When Sb2S2Te (No. 160) is calculated with rev-vdW-DF2, the theoretical direct band gap is 0.652 eV.